Simulation summary

formula & space group & case & functional & remark & E$_{form}$ [eV] \\
\hline
alpha-As & - & neutral B interstitial, 32-atom cell, μ$_i$ = μ$_i$(pure element) & r2SCAN+D3(BJ)-ATM & doubtful: it relaxed to a cell whose proportions differ from the given one's by over 8% & 2.55 \\
ordered Ga$_{0.2}$Al$_{0.8}$As & I$\bar{4}$ & neutral As vacancy (next to 3 Al and 1 Ga), 30-atom cell, μ$_i$ = μ$_i$(pure element) & SCAN & doubtful: it includes the strain energy of another functional's geometry & 4.40 \\
In$_2$CO & R3m & neutral In vacancy (next to 1 C and 3 O), 28-atom cell, μ$_i$ = μ$_i$(pure element) & r2SCAN+D3(BJ)-ATM & doubtful: it includes the strain energy of another functional's geometry & 1.81 \\
Nb3CN2 & P-6m2 & neutral N vacancy, 24-atom cell, from the pure elements & r²SCAN & - & 4.04 \\
Hf$_2$TiC$_3$ & P$\bar{3}$m1 & neutral interstitial C, 24-atom cell, μ$_i$ = μ$_i$(pure element) & GGA-PBEsol & - & 2.78 \\
rock-salt BaS & Fm$\bar{3}$m & neutral O interstitial, 32-atom supercell, S-rich conditions & r²SCAN & doubtful & -1.07 \\
CsGaS2-mC16 & C2/c & neutral Cs interstitial, 32-atom cell, from the pure elements & GGA-PBE & - & 1.05 \\
LaCu$_2$Ge$_2$ & I4/mmm & neutral La vacancy, 25-atom cell, μ$_i$ = μ$_i$(pure element) & r²SCAN & doubtful: it includes the strain energy of another functional's geometry & 4.67 \\
TaFe2 & Fd-3m & neutral Fe-on-Ta antisite, 24-atom cell, Fe-rich & LAK & doubtful: it includes the strain energy of another functional's geometry & -0.10 \\
Co$_2$PtPdSi$_4$ & Pm & neutral Pt-on-Co antisite (next to 2 Co, 2 Pd and 6 Si), 32-atom cell, μ$_i$ = μ$_i$(pure element) & r²SCAN & doubtful: it includes the strain energy of another functional's geometry & -0.36 \\
Ga6P5As & P3m1 & neutral Ga vacancy (site 6 of 6), 36-atom cell, from the pure elements & DFT-LDA & doubtful & 3.05 \\
SrLaCuO$_4$ & I4mm & neutral O vacancy (next to 1 Cu and 1 La), 35-atom cell, μ$_i$ = μ$_i$(pure element) & MACE-MPA-0 (machine-learned potential) & - & 2.16 \\